Simulation summary

Ti2MnSe3S3 (Cm) was studied in rVV10, where its electronic DOS in a window of about ±0.2 eV centered on the Fermi energy equals 0.241 states/eV per atom, its near-E_F spin polarization equals -29.39 % and its largest single-site spin moment (m_max) equals 2.763 μB.
Within GGA-PBEsol, Sc3CoIn (P6_3/mmc) is found to have an electronic DOS in a window of about ±0.2 eV centered on the Fermi energy of 0.951 states/eV per atom.
Within GGA-PBEsol, TaNb2Co8Al (R3m) (ferromagnetic order) is found to have an average volume per atom of 12.0 A^3/atom.
Within GGA-PBEsol, NaBaTiBiO6 (F-43m) (+1% biaxial strain in the (001) plane) is found to have a strain energy per atom of 2.403 meV atom⁻¹ and an average in-plane stress (σ_xx + σ_yy)/2 (tensile > 0) of 3.131 GPa.